Calculated properties

Ba2Pd5B4 [C2/m], Al substituting for B (9-fold site), 1 in 12 by PBEsol -> substitution energy 0.89 eV
orthorhombic strontium zirconate [Pnma, orthorhombic], In replacing Sr (InSr), 1 in 8 by r2SCAN+D3(BJ)-ATM -> substitution energy 5.41 eV
kesterite Cu2ZnSnSe4 [I-4], Na substituting for Cu (site 2 of 2), 1 in 10 by optB88-vdW -> substitution energy -1.20 eV
trigonal Ga5 In3 Sb8 [P3m1, trigonal], Cd replacing Ga (CdGa) (site 1 of 5), 1 in 15 by LDA (remark: doubtful: it includes the strain energy of another functional's geometry) -> substitution energy 0.34 eV
cubic Mn2 Si1 W1 [Fm3̄m, cubic], Ta replacing W (TaW), 1 in 8 by BEEF-vdW (remark: doubtful: it includes the strain energy of another functional's geometry) -> substitution energy -0.52 eV
monoclinic Al3 In2 Sb5 [Cm, monoclinic], Ga replacing In (GaIn), 1 in 6 by PBEsol -> substitution energy -0.09 eV
Sc2Ag3Ga2 [C2/m], Hg substituting for Ga, 1 in 8 by r2SCAN-L (remark: doubtful: it includes the strain energy of another functional's geometry) -> substitution energy 1.06 eV
orthorhombic As1 Nb10 Sn3 Ta2 [Pmmm, orthorhombic], Pb replacing Sn (PbSn) (next to 10 Nb and 2 Ta), 1 in 6 by BEEF-vdW (remark: doubtful: it includes the strain energy of another functional's geometry) -> substitution energy 1.29 eV
tetragonal Ir1 Nb1 Ta2 [P4₂/mmc, tetragonal], Pt replacing Ir (PtIr), 1 in 8 by HSE06 -> substitution energy 0.22 eV
monoclinic Hg4 Mg1 Te5 [Cm, monoclinic], Ga replacing Hg (GaHg) (site 3 of 4), 1 in 12 by r²SCAN (remark: doubtful) -> substitution energy 0.01 eV
Ba7Al13 [P-3m1], La substituting for Ba (site 2 of 4), 1 in 14 by r²SCAN -> substitution energy -0.68 eV
tetragonal Cu1 Hf2 Pd1 [P4/mmm, tetragonal], Zr replacing Hf (ZrHf), 1 in 16 by MACE-MPA-0 (machine-learned potential) -> substitution energy 0.01 eV
triclinic Al1 As1 Ca2 Ge1 [P1̄, triclinic], Si replacing As (SiAs), 1 in 6 by PBEsol -> substitution energy 2.25 eV
monoclinic Cs1 N9 Sr1 [C2/c, monoclinic], C replacing N (CN) (site 2 of 5), 1 in 36 by r2SCAN+D4 (remark: doubtful: it includes the strain energy of another functional's geometry) -> substitution energy 2.58 eV
hexagonal ruthenium monoboride [P6̄m2, hexagonal], Ag replacing Ru (AgRu), 1 in 18 by HSE06 (remark: doubtful: it includes the strain energy of another functional's geometry) -> substitution energy 4.19 eV
tetragonal Ba1 P2 V2 [I4/mmm, tetragonal], Cr replacing vanadium (Cr(V)), 1 in 10 by PET-OMat-S (machine-learned potential) -> substitution energy 0.49 eV
orthorhombic In4 Ni1 Pd1 [Fmmm, orthorhombic], Zn replacing In (ZnIn), 1 in 16 by HSE06 -> substitution energy 0.16 eV
monoclinic As2 Ba4 Cl1 I1 [P2/m, monoclinic], S replacing Cl (SCl), 1 in 4 by PBEsol -> substitution energy 1.39 eV
tetragonal Ag1 Y5 [P4/mmm, tetragonal], Ta replacing Y (TaY) (site 1 of 3), 1 in 20 by MS-PBEl (remark: doubtful: it includes the strain energy of another functional's geometry) -> substitution energy 1.43 eV
SnGe2Si5 [Amm2], Ga substituting for Sn, 1 in 4 by r²SCAN -> substitution energy -0.23 eV
TaW3S7Se [Pm], Cl substituting for S (site 5 of 7), 1 in 28 by r2SCAN+D3(BJ)-ATM -> substitution energy -0.28 eV
tetragonal Ba1 Ca1 Mg1 [I4mm, tetragonal], Zn replacing Mg (ZnMg), 1 in 9 by HSE06 -> substitution energy -0.16 eV
VPd2Cu [Fmmm], Cr substituting for V, 1 in 8 by r²SCAN -> substitution energy 0.39 eV
tetragonal Be1 S2 Zn1 [P4̄m2, tetragonal], Cl replacing S (ClS), 1 in 16 by PET-OMat-S (machine-learned potential) -> substitution energy 0.87 eV
orthorhombic Pt1 Rh2 Zr5 [Fmmm, orthorhombic], Ag replacing Rh (AgRh), 1 in 8 by r²SCAN -> substitution energy 1.90 eV
tetragonal B4 Co4 Mg1 Sc1 [P4/mmm, tetragonal], Ag replacing Mg (AgMg), 1 in 4 by MS-B86bl (remark: doubtful: it includes the strain energy of another functional's geometry) -> substitution energy 1.21 eV
ZnInSn [F-43m], Al substituting for Zn, 1 in 8 by r²SCAN -> substitution energy 0.18 eV
tetragonal B2 Ti3 [P4/mbm, tetragonal], vanadium replacing Ti (12-fold site), 1 in 18 by PBEsol -> substitution energy -0.21 eV
cubic Ag1 Co4 Hf1 [F4̄3m, cubic], Pb replacing Ag (PbAg), 1 in 4 by MACE-MPA-0 (machine-learned potential) -> substitution energy 0.58 eV
monoclinic Hf4 Nb1 S10 [C2/m, monoclinic], Sb replacing S (SbS) (site 3 of 5), 1 in 30 by SevenNet-0 (machine-learned potential) (remark: doubtful: it includes the strain energy of another functional's geometry) -> substitution energy 2.09 eV
tetragonal Br1 P1 Zn2 [P4̄m2, tetragonal], Se replacing Br (SeBr), 1 in 8 by PBEsol -> substitution energy 0.98 eV
PdAuSn4 [P4/mmm], In substituting for Sn, 1 in 16 by PBEsol -> substitution energy -0.15 eV